DFT results

wurtzite GaN (space group P6<sub>3</sub>mc, hexagonal), Mo<sub>i</sub> center, charge +1, spin 1/2, about C3v symmetry, nucleus: Mo with 6 N at 2.25 to 2.36 Å and 6 Ga at 2.30 to 2.69 Å, part of the defect and with the most spin / HSE06 (remark: transition-metal guests' couplings missed their lab check; the orbital term is left out, and may be large) / A<sub>iso</sub>(⁹⁵Mo) 78.1 MHz / molybdenum-95 axial hyperfine coupling b (A∥ = a + 2b) -22.7 MHz
wurtzite ZnO, Mo<sub>Zn</sub> center, charge +2, spin 1, about C3v symmetry, nucleus: Mo with 5 O at 1.91 to 2.19 Å, part of the defect and with the most spin / r²SCAN on HSE06 geometries (remark: transition-metal guests' couplings missed their lab check; the orbital term is left out, and may be large) / A<sub>iso</sub>(⁹⁵Mo) 83.9 MHz / molybdenum-95 axial hyperfine coupling b (A∥ = a + 2b) -14.3 MHz